First-principles data

With r2SCAN+SOC, we obtain for hole-type charge carriers in tetragonal In₂AlP₃ (I4̄m2, #119) a highest power factor normalised by the relaxation time at room temperature of 12 ×10¹⁰ W/(m K² s), a highest power factor normalised by the relaxation time at 600 K of 37 ×10¹⁰ W/(m K² s) and a highest power factor normalised by the relaxation time at 900 K of 65 ×10¹⁰ W/(m K² s).

Calculations on electron carriers in rhombohedral NaSr₃Be₃(BO₃)₃F₄ (R3m, #160) with HSE06+SOC yield a highest power factor normalised by the relaxation time at room temperature of 3.0 ×10¹⁰ W/(m K² s), a highest power factor normalised by the relaxation time at 600 K of 8.4 ×10¹⁰ W/(m K² s) and a highest power factor normalised by the relaxation time at 900 K of 15 ×10¹⁰ W/(m K² s).